First-principles data

Ti₂FeAl₃ [R-3m, no. 166] was studied in MVS, where its magnetic moment equals 0.71 μB/atom.